Computed values

Q: What does r²SCAN+rVV10 give for a slab model of the monoclinic HfO2 (001) surface (P21/c, free-standing, 8 cation layers) (after adsorption of 2 H2O per 26 Å² on each of the two surfaces) (remark: not checked against measurements; sensitive to the arrangement of H)?
A: The absolute vacuum-level difference between the two surfaces is 0.00 eV and the ionisation potential shift relative to the clean slab (measured from the bulk valence band maximum, averaged over the two faces) is -1.46 eV.

Task: estimate the r²SCAN+rVV10 result for a free-standing (101) slab of tetragonal (P42/nmc) Hf0.5Zr0.5O2 with 5 cation layers (indices in the a, b, c = 3.6, 3.6, 5.2 Å setting, Hf/Zr alternating plane by plane, after adsorption of 1 NH3 per side per 45 Å² cell) (remark: not checked against measurements; it may have no barrier to the lower form; sensitive to the arrangement of H; only metastable).
Answer: absolute vacuum-level difference between the two surfaces 0.20 eV and ionisation potential shift relative to the clean slab (measured from the bulk valence band maximum, averaged over the two faces) -1.44 eV

Task: estimate the PBEsol on r²SCAN+rVV10 geometries result for an unsupported (100) nanosheet comprising 6 cationic layers of antipolar Pbca-ZrO2 (indexing cell 10.1 Å × 5.3 Å × 5.1 Å, H2O uptake of 1 per 27 Å² per side) (remark: not checked against measurements; sensitive to the arrangement of H).
Answer: absolute vacuum-level difference between the two surfaces 0.00 eV

Q: What does LDA on r²SCAN+rVV10 geometries give for the 4-cation-layer rutile (P42/mnm) TiO2(110) slab in vacuum (2×1 in-plane cell, uptake of 1 H2O per face per 38 Å²) (remark: not checked against measurements; sensitive to the arrangement of H)?
A: The absolute vacuum-level difference between the two surfaces is 0.01 eV.